Simulation summary

Within DFT-PBEsol, Ag_Pt in cubic Bi2Pt (25% Ag doping) is found to have an electronic DOS in a window of about ±0.4 eV centered on the Fermi energy of 0.442 states/eV per atom.

V_Ga^0 in trigonal ordered Ga0.5Al0.5N (P3m1) (36-site supercell) was studied in DFT-PBEsol (remark: doubtful: the moment doesn't fit the electron count, so bands are partly filled on this k-mesh), where its calculated largest gap near E_F equals 2.209 eV and its calculated HOMO-LUMO energy gap ΔE_HL equals 0.000 eV.

Measurements on AlP (F-43m) find a band gap of 2.45 eV (zincblende, 298 K, indirect). zinc-blende AlP (F-43m) was studied in DFT (LDA), where its calculated band-gap energy equals 1.59 eV.

Within DFT-PBEsol, YIn2N3 (Immm) is found to have a calculated band-gap energy of 0.24 eV.

triclinic ordered YSc3Al0.5Ga0.5N5 (P1) was studied in DFT-PBEsol, where its mixing energy relative to YSc3AlN5 and YSc3GaN5 in the Cm structure equals 0.554 meV/atom.

Within DFT-PBEsol, a neutral O vacancy in NiAs-type BaO (P63/mmc) (36-atom cell, Ba-rich) (remark: doubtful: it includes the strain energy of another functional's geometry) is found to have a formation energy E_f of 0.62 eV.

monoclinic CaMgTe4 (P21/c) was studied in PBE0@PBE, where its calculated band-gap energy equals 2.78 eV.

A (0 0 1) slab of tetragonal Si2W (slab thickness = 11.7 Å) was studied in DFT-PBEsol, where its electronic DOS in a window of about ±0.2 eV centered on the Fermi energy equals 0.516 states/eV per atom.